DFT results

With r²SCAN shifted to the HSE06 gap, we obtain for LiYbAlCl6 (P-31c, #163) a long-wavelength limit of the optical refractive index n$_{∞}$ of 1.74, an ε$_{∞}$ of 3.04, an index of refraction at 589 nm of 1.78, a zero-frequency electronic birefringence Δn(0) of 0.003, a Δn(589 nm) of 0.006 and an Abbe number of 23.
Calculations on V2Au3 (P4/nmm) with DFT-r2SCAN yield a largest sphere-integrated spin magnetic moment of 2.15 Bohr magnetons.
Calculations on LaN$_{2}$Th (R$\bar{3}$m, #166) with DFT-r2SCAN yield a calculated bandgap of 0.00 eV.
With r²SCAN+rVV10, we obtain for AcK$_{3}$Sb$_{2}$Se$_{6}$ (C2/m, #12) an occupation n_3p per K atom of 6.0, a VBM-referenced center of mass of the occupied K 3p partial DOS of -13.48 eV, an occupation n_6d per Ac atom of 1.8, an occupation n_5f per Ac atom of 0.5, a VBM-referenced center of mass of the occupied Ac 5f partial DOS of -2.89 eV and an occupation n_5s per Sb atom of 2.0.
Calculations on La$_{8}$Rh$_{5}$Ru (I$\bar{4}$, #82) with DFT-r2SCAN yield an occupation n_4d per Rh atom of 8.4 and a normalized first moment of the occupied Rh 4d projected density of states about E$_{F}$ of -2.28 eV.
With DFT-r2SCAN, we obtain for YbBi2O4Br (P4/mmm) a largest sphere-integrated spin magnetic moment of 0.90 Bohr magnetons.
With DFT-r2SCAN, we obtain for NbPt$_{3}$Si$_{4}$Y$_{2}$ (P$\bar{4}$m2, #115) a (ρλ)_max (worst transport axis) of 171 ×10⁻¹⁶ Ω m².
With r²SCAN+rVV10, we obtain for PaPb$_{2}$Rb$_{3}$S$_{6}$ (C2/m, #12) a calculated SOC-corrected minimum direct gap of 1.73 eV.
Calculations on Ba$_{2}$CrNbO$_{6}$ (Fm$\bar{3}$m, #225) with r²SCAN+U shifted to the HSE06 gap yield a long-wavelength limit of the optical refractive index n$_{∞}$ of 2.22, an ε$_{∞}$ of 4.93, an index of refraction at 589 nm of 2.29, an Abbe number of 23, a photon energy hν at the 1 per micron onset of direct absorption of 4.41 eV and a calculated absorption onset energy minus bandgap of 0.90 eV.
Calculations on Cu$_{2}$Ti$_{2}$Zn (Cmmm, #65) with DFT-r2SCAN yield an average Bader charge of Ti of 1.05 e, an average Bader charge of Cu of -0.68 e and an average Bader charge of Zn of -0.76 e.
With r²SCAN shifted to the HSE06 gap, we obtain for silver pyrosilicate (C2/m, #12) a n (E ∥ b, λ = 589 nm) of 2.20, a refractive index n at 22° from [100] (λ = 589 nm) of 2.23 and a principal index of refraction at λ = 589 nm with vibration direction 38° from c of 2.28.
Calculations on CuPd$_{4}$Sc$_{5}$ (P4/mmm, #123) with DFT-r2SCAN yield an elastic stiffness constant C$_{11}$ of 160 GPa, an elastic stiffness constant C$_{12}$ of 92.7 GPa, an elastic stiffness constant C$_{13}$ of 95.3 GPa, an elastic stiffness constant C$_{33}$ of 156 GPa, an elastic stiffness constant C$_{44}$ of 45.0 GPa and an elastic stiffness constant C$_{66}$ of 47.1 GPa.
With r²SCAN+rVV10, we obtain for Tl4La3YS8 (R-3m) an average electron effective mass of 1.30 m_0.
Calculations on Ca$_{2}$IrNiSn$_{2}$ (Ibam, #72) with DFT-r2SCAN yield an average Bader charge of Ca of 1.36 e, an average Bader charge of Ni of -0.45 e, an average Bader charge of Ir of -1.27 e and an average Bader charge of Sn of -0.50 e.
With DFT-r2SCAN, we obtain for Ca$_{2}$SnZn (P2$_{1}$/m, #11) a DOS at the Fermi level of 0.057 per eV per atom.
With DFT-r2SCAN, we obtain for RhS$_{4}$Ti$_{2}$ (C2/m, #12) a rhodium 4d density of states at the Fermi energy per eV per rhodium atom of 0.93, a titanium 3d density of states at the Fermi energy per eV per titanium atom of 0.94 and a sulfur 3p density of states at the Fermi energy per eV per sulfur atom of 0.17.
Calculations on Sc2NiCu (P4/mmm) with DFT-r2SCAN yield an imaginary part of the dielectric constant due to interband transitions at 0.5 eV of 33, an imaginary part of the dielectric constant due to interband transitions at 0.75 eV of 15, an imaginary part of the dielectric constant due to interband transitions at 1 eV of 11, an imaginary part of the dielectric constant due to interband transitions at 1.25 eV of 7.3, an imaginary part of the dielectric constant due to interband transitions at 1.5 eV of 4.9 and an imaginary part of the dielectric constant due to interband transitions at 2 eV of 5.7.
Calculations on PdPtAgAl (P4mm) with DFT-r2SCAN yield an occupation n_4d per Pd atom of 9.4, a normalized first moment of the occupied Pd 4d projected density of states about E$_{F}$ of -3.32 eV, an occupation n_5d per Pt atom of 9.1, a normalized first moment of the occupied Pt 5d projected density of states about E$_{F}$ of -3.67 eV, an occupation n_4d per Ag atom of 9.8 and a normalized first moment of the occupied Ag 4d projected density of states about E$_{F}$ of -4.40 eV.
Calculations on Sr3Ni2CmO8 (Amm2) with DFT-HSE06 yield a calculated band gap in one spin channel of 2.94 eV.
Calculations on SrAgAlSn2 (I-4m2) with DFT-r2SCAN yield a 450 nm reflectance of 56 %, a 550 nm reflectance of 60 %, a 633 nm reflectance of 54 % and a 650 nm reflectance of 52 %.
Calculations on Dy2CuGe6 (Amm2, #38) with DFT-r2SCAN yield an average Bader charge of Dy of 1.54 e, an average Bader charge of Cu of -0.39 e and an average Bader charge of Ge of -0.45 e.
With r²SCAN+rVV10 shifted to the HSE06 gap, we obtain for Br$_{8}$Li$_{2}$PaPb (P$\bar{1}$, #2) a refractive index n at 32° from [010] (λ = 589 nm) of 1.83, a principal index of refraction at λ = 589 nm with vibration direction 35° from c of 1.89 and a refractive index n at 49° from [100] (λ = 589 nm) of 1.91.
With DFT-r2SCAN, we obtain for PtRuO4 (I41md) a Curie–Weiss temperature of -486 K.
With r²SCAN+rVV10, we obtain for C$_{4}$H$_{11}$NO$_{4}$ (Pca2$_{1}$, #29) a d$_{NN}$(H–O) of 0.99 Å, a d$_{NN}$(H–N) of 1.04 Å, a d$_{NN}$(C–H) of 1.09 Å and a d$_{NN}$(C–O) of 1.25 Å.